{"compound": "(001) facet of monoclinic-phase HfO2, fluorinated to 7.6 bridging F per nm²", "system": "surface Hf atom (bonded to 4 O and 2 F, and to Br of the adsorbate; 1.1 Å below the adsorbate-free surface's top heavy atom) beside intact adsorbed HBr, coverage 0.95 per nm²", "method": "HSE06 ΔSCF on r2SCAN+rVV10 geometries", "remark": "its lab check passed, but had no case like this; one of several forms of this termination; the surface is metastable, as it has a lower form; its calibration, in a metal, may not carry over; at best metastable, as a reacted form is lower; less sure for a transition metal in a compound", "E_B(Hf 4f7/2) (adsorbate-free surface E_vac = 0, calibrated to one experimental line) [eV]": 22.79}